Sn2GeSeTe2 (P3m1), (11-20) surface, 8.7 Å film
functional: HSE06
calculated smallest direct gap: 1.175 eV

Zn2CdS2Te (P3m1, #156), Sb_{S} defect (site 1 of 4), 1 out of 12
functional: PBEsol
lattice constant a: 4.043 Å
lattice constant c: 20.32 Å
mean distance from the doped site to its 4 nearest neighbours: 2.618 Å
change in volume per atom: 1.255 %

NbTiO4 (I-4m2, #119), (100)-oriented surface, 5.9-Å-thick slab
functional: r²SCAN
work function: 3.71 eV

half-Heusler SnCuMg, (110)-oriented surface, 11.0-Å-thick slab
functional: PBE
remark: doubtful
density of states within about 0.2 eV of the Fermi level: 0.340 states/eV per atom

HgCd3STe3 (P3m1, #156), neutral V_{Cd} defect (next to 3 S and 1 Te), 32-atom supercell
functional: PBEsol
mean outward shift of the defect site's first shell of neighbours: -0.039 Å
largest shift of a host atom: 0.370 Å

YSc4AlN6 (Cm)
functional: PBE
remark: doubtful: the gap is so narrow that the bands may be inverted
hole mass (harmonic mean over directions): 0.456 m_e

Ge4Si3C (R3m, #160), Al_{Si} defect (site 1 of 3), 1 out of 12
functional: GFN1-xTB (tight binding)
density of states within about 0.4 eV of the Fermi level: 0.230 states/eV per atom

ordered Sc0.875In0.125N (C2/m, #12)
functional: PBE
bulk modulus: 193 GPa